DFT results

Crystal  Space group  Case  Theory  Remark  Result
monoclinic Ba3Si2As4  C2/c, #15  -  HSE06  -  calculated electronic band gap 1.36 eV
triclinic CuAg2PO4  P1, #1  -  HSE06  -  calculated smallest valence-to-conduction band separation at the same k-point 2.22 eV; calculated fundamental gap including spin–orbit effects 1.60 eV
LaVGe3  P63/mmc  (10-10) surface  PBEsol  -  work function φ 3.91 eV
trigonal InSiTe3  P-31m, #162  carriers: electrons  PBEsol, with HSE06's band energies  -  best-axis electron mobility from a full-matrix-element calculation 130 cm²/(V s); in-plane (basal) mobility of electrons in a uniaxial crystal 110 cm²/(V s); μ_e ∥ c in a uniaxial crystal 130 cm²/(V s); μ(m*_DOS/m_0)^(3/2) for electrons 120 cm²/(V s); electron momentum relaxation time 25 fs; abs(S) at n_e = 10¹⁸ cm⁻³ (same model) 470 μV/K
KWSbO6  Ima2  -  r²SCAN  -  bulk elastic modulus 99 GPa
B19 RhMo  Pmma, #51  -  r²SCAN  -  enthalpy of formation -0.19 eV atom⁻¹
orthorhombic calcium zinc germanide Ca2ZnGe3(133) surface  Fddd, #70  -  r²SCAN  -  surface energy σ 0.70 J/m²
Ti3SnO  Pm-3m  (211) surface  r²SCAN  -  surface energy σ 1.39 J/m²
orthorhombic calcium tin selenide Ca2SnSe4  Cmmm, #65  wavelength: 589  HSE06 with independent particles  -  HSE06 high-frequency dielectric constant in the independent-particle approximation 6.00
monoclinic tin telluride Sn5Te6  C2/m, #12  -  r²SCAN+rVV10  -  shear modulus 17 GPa; modulus of elasticity 45 GPa
rhombohedral bismuth scandium oxide Bi3ScO6  R-3, #148  gap: G0W0  the Bethe-Salpeter equation (on r²SCAN's bands, from G0W0's gap)  -  calculated first bright exciton energy (based on the G0W0 gap) 3.51 eV
half-Heusler PbAuSc  -  -  r²SCAN  -  bulk elastic modulus 88 GPa
trigonal aluminum iridium oxide AlIr2O6  P321, #150  -  r²SCAN  the magnetic order is undecided  magnetic moment per atom 0.18 μB/atom
quaternary Heusler GaCoFeMn  -  -  r²SCAN  -  cell volume per atom 12.1 Å^3/atom
tetragonal V-Pt compound VPt8  I4/mmm, #139  -  r²SCAN  -  cell volume per atom 15.0 Å^3/atom
trigonal lithium titanium nitride Li2TiN2  P-3m1, #164  -  r²SCAN  -  bulk elastic modulus 136 GPa